double perovskite La2CuRhO6; r2SCAN meta-GGA; bulk modulus: 166 GPa
silicon disulfide (SiS2) [P21/c]; r2SCAN+rVV10, without spin-orbit coupling, at 300 K; density-of-states mass of the electrons: 0.61 mₑ; density-of-states mass of the holes: 5.35 mₑ
MgMnN2 [I-42d], (110) surface; r2SCAN meta-GGA; surface energy: 1.45 J/m2
Hf3SnC2 [P63/mmc]; r2SCAN meta-GGA; volume: 15.7 Å³/atom